Task: estimate the DFT (r2SCAN) result for an In atom (bonded to 6 O at 2.12 to 2.55 Å) in a-InGaO (In:Ga = 1:1) (defect-free, melt-quenched sample 1) (remark: such values missed their lab check, which had only other elements; a learned potential made the glass).
Answer: ¹¹⁵In quadrupolar coupling constant C_Q -200 MHz and asymmetry parameter η of the electric field gradient tensor 0.34